zinc-blende CdS [F-43m], interstitial W by DD-RSH-CAM => nearest-neighbour W–S distance, charge state +4 2.31 Å, nearest-neighbour W–S distance, charge state +3 2.38 Å, nearest-neighbour W–S distance, charge state +2 2.30 Å, nearest-neighbour W–S distance, charge state +1 2.35 Å
3R-MoS2 [R3m], interstitial W by DFT-HSE06 => nearest-neighbour W–S distance, charge state +2 2.33 Å, nearest-neighbour W–S distance, charge state +1 2.33 Å, nearest-neighbour W–S distance, charge state 0 2.31 Å
Zr-substitutional W in freestanding ML 1T-ZrS<sub>2</sub> by DFT-HSE06 (remark: r2SCAN+rVV10 and HSE06 give different structures; such sites, shapes and spins missed their lab check) => nearest-neighbour W–S distance in charge state +1 2.26 Å, Bader charge on W (q = +1) 1.91 e